Simulation summary

Within DFT-LDA, CuCoAl2 (1 1 0) (P4/mmm, #123) (8.0 Å film) is found to have an average distance from each atom to its closest neighbor of 2.408 Å, an extent of the slab's atomic coordinates along the surface normal of 6.202 Å and a minimum nearest-neighbour distance of 2.324 Å.
ZrTi3N4 (0 1 0) (C2/m, #12) (4.6 Å film) was studied in DFT (PBEsol), where its average distance from each atom to its closest neighbor equals 2.043 Å, its extent of the slab's atomic coordinates along the surface normal equals 2.987 Å and its minimum nearest-neighbour distance equals 2.002 Å.
Within DFT (PBE), the (010) surface of Hf2Ti2CN (Cmmm) (11.4 Å film) is found to have an average distance from each atom to its closest neighbor of 2.154 Å, an extent of the slab's atomic coordinates along the surface normal of 10.59 Å and a minimum nearest-neighbour distance of 2.109 Å.
SnO2 (0001) (P3_121, #152) (10.4 Å film) was studied in DFT (PBEsol), where its average distance from each atom to its closest neighbor equals 1.943 Å, its extent of the slab's atomic coordinates along the surface normal equals 8.169 Å and its minimum nearest-neighbour distance equals 1.920 Å.
Within DFT (PBEsol), L12 CuAu3 (1 1 1) (6.9 Å film) is found to have an average distance from each atom to its closest neighbor of 2.752 Å, an extent of the slab's atomic coordinates along the surface normal of 4.653 Å and a minimum nearest-neighbour distance of 2.717 Å.
Ge3Si2C (11-20) (P3m1, #156) (7.4 Å film) was studied in DFT (PBEsol), where its average distance from each atom to its closest neighbor equals 2.148 Å, its extent of the slab's atomic coordinates along the surface normal equals 6.721 Å and its minimum nearest-neighbour distance equals 1.800 Å.
Within PBE+D3(BJ), a 2D slab of WMoSe4 (Pm, #6) (2 layers) is found to have an average distance from each atom to its closest neighbor of 2.533 Å, a separation of the outermost nuclei along the surface normal of 9.745 Å and a mean spacing of neighbouring layers of 6.383 Å.
Within DFT (PBEsol), CoPtSi2 (0 0 1) (P2_1, #4) (4.7 Å film) is found to have an average distance from each atom to its closest neighbor of 2.327 Å, an extent of the slab's atomic coordinates along the surface normal of 2.836 Å and a minimum nearest-neighbour distance of 2.291 Å.
Within DFT (PBEsol), a sheet of Cu3SnO4 is found to have an average distance from each atom to its closest neighbor of 1.971 Å, a separation of the outermost nuclei along the surface normal of 1.521 Å, a lattice constant a of 5.390 Å, an average distance from Sn to its 4 nearest neighbors of 2.241 Å and an average distance from Cu to its 4 nearest neighbors of 1.932 Å.
Within DFT (PBEsol), Cr3S4 (0 0 1) (C2/m, #12) (5.2 Å film) (remark: not the ground state) is found to have an average distance from each atom to its closest neighbor of 2.171 Å, an extent of the slab's atomic coordinates along the surface normal of 4.220 Å and a minimum nearest-neighbour distance of 2.117 Å.
Within r2SCAN meta-GGA, cotunnite HfO2 (0 0 1) (Pnma, #62) (13.0 Å film) is found to have an average distance from each atom to its closest neighbor of 2.060 Å, an extent of the slab's atomic coordinates along the surface normal of 12.99 Å and a minimum nearest-neighbour distance of 1.973 Å.
Within DFT (PBE), BaSeS (0 1 0) (Cc, #9) (4.9 Å film) is found to have an average distance from each atom to its closest neighbor of 2.523 Å, an extent of the slab's atomic coordinates along the surface normal of 3.711 Å and a minimum nearest-neighbour distance of 2.265 Å.
GaAlSb2 (11-20) (R3m, #160) (8.7 Å film) was studied in DFT (PBEsol), where its average distance from each atom to its closest neighbor equals 2.648 Å, its extent of the slab's atomic coordinates along the surface normal equals 7.180 Å and its minimum nearest-neighbour distance equals 2.629 Å.
Cs3K2Cl5 (1 1 0) (P4/mmm, #123) (11.5 Å film) was studied in DFT (PBE), where its average distance from each atom to its closest neighbor equals 3.370 Å, its extent of the slab's atomic coordinates along the surface normal equals 9.079 Å and its minimum nearest-neighbour distance equals 3.137 Å.
The (100) surface of orthorhombic NiGe (Pnma) (10.6 Å film) was studied in DFT (PBEsol), where its average distance from each atom to its closest neighbor equals 2.342 Å, its extent of the slab's atomic coordinates along the surface normal equals 9.882 Å and its minimum nearest-neighbour distance equals 2.304 Å.
wolframite InTaO4 (0 1 0) (P2/c, #13) (11.6 Å film) was studied in DFT (PBEsol), where its average distance from each atom to its closest neighbor equals 1.954 Å, its extent of the slab's atomic coordinates along the surface normal equals 10.24 Å and its minimum nearest-neighbour distance equals 1.885 Å.